First-principles data

Compound & Case & Method & Remark & Result \\
\hline
Al2O3 with an amorphous structure & reaction Al-O + H2O → Al-OH + H-O of one molecule with one Al-O bond, minimum over the sampled bonds of this type & rev-vdW-DF2 on r²SCAN+rVV10 geometries & barely checked against measurements; a learned potential made the glass; probably about 0.2 eV too low, to judge by coupled cluster on molecules; the search is unsure in glasses with a metal; includes a lasting rearrangement of the glass & transition-state energy (relative to the free gas and the empty glass) -0.78 eV \\
bare (110) face of molybdenum & reaction Ru(EtCp)2 → Ru(EtCp)* + EtCp* (Ru(EtCp)2 = bis(ethylcyclopentadienyl)ruthenium) at a full inhibitor layer of acetylacetone (enol) (bound by Hacac → C5H7O2* + ½ H2; 3.3 per nm²), in-plane cell area 1.54 nm², pressure of the gas 10 Pa & transition-state theory on rev-vdW-DF2//r²SCAN+rVV10 & not checked against measurements; a surface atom is drawn up, over an unknown barrier; from a constrained structure, not a true saddle; its electronic state is in doubt; the final products' energy is unknown; with estimated vibrations & log10 of the net rate per site in s⁻¹, ignoring competing reactions (150 °C) -72.5; log10 of the net rate per site in s⁻¹, ignoring competing reactions (250 °C) -58.9; log10 of the net rate per site in s⁻¹, ignoring competing reactions (350 °C) -49.7 \\